Computed values

compound & symmetry & functional & remark & mixing energy relative to Cs2YAsSe and Cs2ScAsSe in the P-6m2 structure [meV per atom] \\
\hline
Cs6Y2ScAs3Se3 & P-62m & PW91 & doubtful: it includes the strain energy of another functional's geometry & -1.606 \\